Calculated properties

TiSnS$_4$ [P$\bar{3}$m1], at p = 2 GPa
functional: PBE+D3(BJ)
unit cell dimension a: 3.503 Å
lattice constant c: 10.97 Å
mass density: 4.197 g/cm³
mean distance to the closest neighbouring atom: 2.485 Å
minimum distance from Sn to its nearest neighbors: 2.532 Å
longest center-to-vertex distance in the Sn coordination polyhedron: 2.532 Å

Ag$_5$Sb$_2$Ni$_3$O$_{10}$ [P$\bar{1}$]
functional: PBE+U
unit cell dimension a: 5.523 Å
b: 6.788 Å
lattice constant c: 8.362 Å

FeCoPt$_2$ [Cmmm]
functional: PBE
unit cell dimension a: 5.419 Å
b: 7.501 Å
lattice constant c: 2.711 Å
mass density: 15.22 g/cm³
mean distance to the closest neighbouring atom: 2.681 Å

MoRu [P$\bar{6}$m2], (0001)-plane biaxial strain: -1.2%
functional: PBEsol
unit cell dimension a: 2.706 Å
lattice constant c: 4.432 Å
mass density: 11.64 g/cm³
mean distance to the closest neighbouring atom: 2.706 Å
minimum distance from Ru to its nearest neighbors: 2.706 Å
longest center-to-vertex distance in the Ru coordination polyhedron: 2.712 Å

Mn$_2$FeZnC [P4/mmm], under uniaxial strain of +1.6% in the [001] direction
functional: PBE
unit cell dimension a: 3.861 Å
lattice constant c: 3.815 Å
mass density: 7.099 g/cm³
mean distance to the closest neighbouring atom: 2.078 Å
minimum distance from C to its nearest neighbors: 1.907 Å
longest center-to-vertex distance in the C coordination polyhedron: 1.930 Å

Sr$_2$CoCr$_2$O$_6$ [I4/mmm]
functional: PBE+U
unit cell dimension a: 3.590 Å
lattice constant c: 22.07 Å

AlB$_7$N$_8$ [Cmm2]
functional: PBE+D3(BJ)
unit cell dimension a: 5.189 Å
b: 12.73 Å
lattice constant c: 4.480 Å
mass density: 2.410 g/cm³
mean distance to the closest neighbouring atom: 1.471 Å

TiRuNi$_2$Si$_8$ [Cmmm], at p = 4 GPa
functional: PBEsol
unit cell dimension a: 6.945 Å
b: 13.02 Å
lattice constant c: 3.643 Å
mass density: 4.951 g/cm³
mean distance to the closest neighbouring atom: 2.341 Å
minimum distance from Ti to its nearest neighbors: 2.538 Å

CuS [P6$_3$mc], at p = 12 GPa
functional: PBEsol
unit cell dimension a: 3.411 Å
lattice constant c: 12.07 Å
mass density: 5.220 g/cm³
mean distance to the closest neighbouring atom: 2.140 Å
mean distance between the copper site and the 4 closest atoms: 2.152 Å
expt.: CuS (covellite, P63/mmc) at ambient pressure: density = 4.76 g/cm³ (natural, 0.14% Fe, 0.11% insoluble)

Li2MgMn3O8 [R-3m]
functional: PBEsol
unit cell dimension a: 5.705 Å
lattice constant c: 14.51 Å
mass density: 4.033 g/cm³
mean distance to the closest neighbouring atom: 1.909 Å
minimum distance from Mn to its nearest neighbors: 1.889 Å
longest center-to-vertex distance in the Mn coordination polyhedron: 1.935 Å

Sn$_4$Ge$_4$Te$_9$S$_3$ [P1], under uniaxial strain of -3% in the [100] direction
functional: rVV10
unit cell dimension a: 7.538 Å
b: 8.091 Å
lattice constant c: 10.78 Å
mass density: 5.206 g/cm³
mean distance to the closest neighbouring atom: 2.573 Å
minimum distance from S to its nearest neighbors: 2.275 Å

In$_4$N$_3$P [P3m1]
functional: PBEsol
unit cell dimension a: 3.661 Å
lattice constant c: 12.15 Å
mass density: 6.267 g/cm³
mean distance to the closest neighbouring atom: 2.204 Å

TiNbN$_2$ [P$\bar{6}$m2]
functional: PBEsol
unit cell dimension a: 2.907 Å
lattice constant c: 5.521 Å
mass density: 6.936 g/cm³
mean distance to the closest neighbouring atom: 2.165 Å

Sn$_4$SiGe$_3$ [P3m1], (0001)-plane biaxial strain: -1.5%
functional: PBEsol
unit cell dimension a: 4.221 Å
lattice constant c: 14.28 Å
mass density: 5.430 g/cm³
mean distance to the closest neighbouring atom: 2.556 Å
minimum distance from Ge to its nearest neighbors: 2.460 Å
longest center-to-vertex distance in the Ge coordination polyhedron: 2.648 Å

In4GaAl3N8 [Cm], -0.5% biaxial strain in the (001) plane
functional: PBE
unit cell dimension a: 22.46 Å
b: 3.330 Å
lattice constant c: 5.866 Å
mass density: 5.646 g/cm³
mean distance to the closest neighbouring atom: 1.982 Å
minimum distance from Ga to its nearest neighbors: 1.973 Å

SrGa$_2$ [P6/mmm], under uniaxial strain of -0.8% in the [1$\bar{1}$00] direction
functional: PBEsol
unit cell dimension a: 4.291 Å
lattice constant c: 4.717 Å
mass density: 4.988 g/cm³
mean distance to the closest neighbouring atom: 2.790 Å
minimum distance from Ga to its nearest neighbors: 2.478 Å
longest center-to-vertex distance in the Ga coordination polyhedron: 2.486 Å
expt.: unstrained SrGa2 (AlB2 type, P6/mmm): a = 4.344, c = 4.732 Å